Calculated properties

Na3InThO5 in Cm by DFT-r2SCAN → mass per unit volume 6.02 g/cm³, formation energy with respect to competing phases 67 meV atom⁻¹, cohesion energy 4.96 eV per atom
SrZrMoO₆ in P2₁2₁2, no. 18 by DFT-PBE → enthalpy of formation -2.79 eV per atom
MnIrPtZn in P4mm, no. 99 by DFT-r2SCAN → mass per unit volume 15.03 g/cm³, formation energy with respect to competing phases 62 meV atom⁻¹, cohesion energy 4.87 eV per atom, density of states at the Fermi level 0.57 per eV per atom
CsScF4 in P4/mmm by DFT-r2SCAN → modulus of elasticity in shear 21 GPa, modulus of elasticity 54 GPa